Computed values

[GGA-PBE] CsCl-type VMn, (110) slab, 10.2 Å slab (remark: doubtful): density of electronic states g(E) within roughly 0.2 eV on either side of the Fermi level = 0.919 states/eV per atom
[DFT-LDA] Hf2Te3S3 (Pm): density of electronic states g(E) within roughly 0.2 eV on either side of the Fermi level = 0.215 states/eV per atom
[GGA-PBEsol] HfZrZn, (110)-oriented film, thickness ≈ 9 Å: density of electronic states g(E) within roughly 0.2 eV on either side of the Fermi level = 1.050 states/eV per atom
[DFT-LDA] theta-Al2Cu: density of electronic states g(E) within roughly 0.2 eV on either side of the Fermi level = 0.340 states/eV per atom
[r2SCAN+rVV10] IrAl3 (R-3m), (11-20) slab, 8.6 Å slab: density of electronic states g(E) within roughly 0.2 eV on either side of the Fermi level = 0.434 states/eV per atom
[DFT-LDA] CoNi2Al3 (P2_1/m), (010) slab, 8.0 Å slab: density of electronic states g(E) within roughly 0.2 eV on either side of the Fermi level = 0.541 states/eV per atom
[GGA-PBEsol] cobalt metal (Fm-3m), (111) slab, 10.0 Å slab: density of electronic states g(E) within roughly 0.2 eV on either side of the Fermi level = 1.119 states/eV per atom, spin polarization near the Fermi level = -71.93 %, maximum atom-resolved spin moment = 1.756 μ_B
[r2SCAN meta-GGA] elemental lithium, (0001)-oriented film, approximately 10 Å thick, with Ag on the outermost Li sites: density of electronic states g(E) within roughly 0.2 eV on either side of the Fermi level = 0.350 states/eV per atom
[GGA-PBE] NiPt, (110)-oriented film, ≈8-Å-thick layer, film plane {100} in the underlying cubic frame: density of electronic states g(E) within roughly 0.2 eV on either side of the Fermi level = 1.654 states/eV per atom, spin polarization near the Fermi level = -53.64 %, maximum atom-resolved spin moment = 0.789 μ_B
[GGA-PBE] Ti2OS2 (P-6m2), (11-20) slab, 6.7 Å slab: density of electronic states g(E) within roughly 0.2 eV on either side of the Fermi level = 0.602 states/eV per atom
[GGA-PBE] PTaC2 (R3m), (11-20) slab, 9.1 Å slab (remark: doubtful: the cells may differ in a second way, such as a distortion that only some of them made, so their differences needn't come from the stated change): density of electronic states g(E) within roughly 0.2 eV on either side of the Fermi level = 0.425 states/eV per atom
[vdW-DF] HfTiNbN3 (Imm2): density of electronic states g(E) within roughly 0.2 eV on either side of the Fermi level = 0.371 states/eV per atom
[GGA-PBE] Mg3Au (P6_3/mmc), (0001) slab, 8.5 Å slab (remark: doubtful): density of electronic states g(E) within roughly 0.2 eV on either side of the Fermi level = 0.394 states/eV per atom
[optB88-vdW] eta-AuSn4 (Ccce), (001) slab, 13.0 Å slab (remark: doubtful): density of electronic states g(E) within roughly 0.2 eV on either side of the Fermi level = 0.542 states/eV per atom
[GGA-PBE] CuAl5 (P2/m), (001) slab, 6.7 Å slab: density of electronic states g(E) within roughly 0.2 eV on either side of the Fermi level = 0.532 states/eV per atom
[GGA-PBEsol] orthorhombic platinum monosilicide (Pnma), (001) slab, 12.0 Å slab: density of electronic states g(E) within roughly 0.2 eV on either side of the Fermi level = 0.300 states/eV per atom